Calculated properties

r2SCAN+rVV10//rev-vdW-DF2 predicts that the splitting of adsorbed H₂ into 2 adsorbed hydrogen atoms on the iridium (111) surface bearing 3.1 acetylacetonate groups per square nanometer (1.61 nm² cell, acac: acetylacetonate) (remark: the same calculation in rev-vdW-DF2 missed its lab check on clean surfaces' barriers; the layer has a lower arrangement that the search missed; the search may have missed a lower arrangement of the layer; no saddle, as the path falls straight to the products; the top lies below the separated reactants or products) has an energy of the proposed path's top relative to the gas-phase reactant of -0.34 eV.

optB88-vdW//rev-vdW-DF2 gives the surface reaction AlHI₂_ads → AlI₂_ads + H_ads on single-crystal Mo(110) (remark: the same calculation in rev-vdW-DF2 missed its lab check; no saddle, as the path falls straight to the products; a reactant or product has no intact minimum; further bonds break past the saddle) an energy of the proposed path's top relative to the gas-phase reactant of -3.89 eV.

optB88-vdW//rev-vdW-DF2 gives the surface dissociation step H₂O₂(ad) → 2 OH(ad) on tungsten(110) (remark: the same calculation in rev-vdW-DF2 missed its lab check; no saddle, as the path falls straight to the products; a reactant or product has no intact minimum) an energy of the proposed path's top relative to the gas-phase reactant of -2.53 eV.

rev-vdW-DF2 predicts that the surface reaction SiH₂Cl₂_ads → SiH₂Cl_ads + Cl_ads on single-crystal Ru(0001) (remark: this method missed its lab check; it probably has a faster way to split; no saddle was found on the path; a reactant or product has no intact minimum) has an energy of the proposed path's top relative to the gas-phase reactant of -0.37 eV.